Computed values

ZrPdAs (P63/mmc), Zn substituting for Pd, 1/12 substitution / BEEF-vdW / energy of substitution: 1.2 eV
hcp Co, substitutional Re impurity, 1/36 substitution / BEEF-vdW (remark: doubtful: it includes the strain energy of another functional's geometry) / energy of substitution: 0.9 eV
Sr2AlNbO6 (Fm-3m), Ni substituting for Nb, 1 in 4 / r²SCAN+rVV10 / energy of substitution: 9.7 eV
ordered Si0.5Ge0.25Sn0.25 (P3m1), Sb substituting for Sn (next to 3 Ge and 1 Si), 1/12 substitution / HSE06 hybrid DFT (remark: doubtful: it includes the strain energy of another functional's geometry) / energy of substitution: 0.6 eV
hexagonal Sb2Te, P substituting for Te (6-fold site), 1/12 substitution / rVV10 / energy of substitution: 0.8 eV
Pd2B (Pnnm), Ga substituting for Pd, 1/16 substitution / HSE06 hybrid DFT / energy of substitution: 1.5 eV
α-quartz GeO2 (P3121), V substituting for Ge, 1 in 9 / SCAN (remark: doubtful: it includes the strain energy of another functional's geometry) / energy of substitution: -2.0 eV
Al3N2As (P63mc), Mg substituting for Al (next to 4 N), 1/24 substitution / DFT-LDA (remark: doubtful: it includes the strain energy of another functional's geometry) / energy of substitution: -0.6 eV
ilmenite-type CdSnO3, Ca substituting for Sn, 1/8 substitution / r2SCAN meta-GGA / energy of substitution: 1.8 eV
Ti2GaC (R3m), B substituting for C, 1 in 7 / PET-OMAD-S (machine-learned potential) / energy of substitution: 1.5 eV
Ru2Al3 (I4/mmm), Ni substituting for Al (next to 9 Al and 5 Ru), 1/27 substitution / DFT (PBEsol) / energy of substitution: 1.6 eV
MgAl2O4 spinel (Fd-3m), Te substituting for Mg, 1/8 substitution / r2SCAN meta-GGA (remark: doubtful: two programs disagree under PBEsol) / energy of substitution: 9.6 eV